r2SCAN gives Ga solute at the (11-21)[1-100] symmetrical tilt grain boundary in hcp Ru (solute swapped for a Ru atom 3.2 Å from the plane of the boundary, one per 0.84 nm² of boundary area) (remark: this method missed its lab check) a solute segregation energy, referenced to a substitutional site in bulk Ru (negative values favour segregation) of -0.11 eV.